{"compound": "ZrWN₂", "space_group": "P3", "system": "v_{Zr}× center (6-fold site), supercell of 36 atoms", "method": "DFT (PBEsol)", "mean radial displacement of the defect's first coordination shell (positive outward) [Å]": 0.000, "displacement d_max of the most displaced host atom [Å]": 0.097}
{"compound": "diindium trioxide", "space_group": "R3m", "system": "v_{O}× center (site 2 of 3), 35-atom simulation cell, O-rich chemical potentials", "method": "optB88-vdW", "remark": "doubtful: it includes the strain energy of another functional's geometry", "E_f [eV]": 3.2}